Computed values

Within HSE06-D3(BJ)//r2SCAN+rVV10, the reaction O-SiMe3* + Zr(NMe2)4 → O-Zr(NMe2)3* + SiMe3(NMe2) (inhibitor's displacement; following O-H* + SiMe3(NMe2) → O-SiMe3* + HNMe2; the grafted Si is bonded to one O of the surface) on α-cristobalite SiO$_{2}$(101) terminated by 4.9 non-geminal single silanol groups per nm² (lateral cell area of 1.63 nm²) (remark: not checked against measurements) is found to have a binding energy before reaction (negative if bound) of -1.08 eV and a reaction energy from separated reactants to separated products, best site found of -0.83 eV.